crystal  symmetry  method  magnetic moment per atom [Bohr magnetons per atom]
Ni2Ru  Immm, No. 71  PBE  0.31